Q: What does r2SCAN meta-GGA give for rhombohedral SnIn$_7$O$_{12}$ (#148)?
A: The bulk modulus is 169 GPa.

Task: estimate the r2SCAN meta-GGA result for trigonal Re$_2$PtO$_6$ (#162).
Answer: bulk modulus 263 GPa

Q: What does r2SCAN+U give for tetragonal Ni$_2$K$_5$O$_4$F (#130)?
A: The bulk modulus is 30 GPa.

Q: What does r2SCAN meta-GGA give for rhombohedral Bi$_3$O$_3$S (#148)?
A: The bulk modulus is 30 GPa.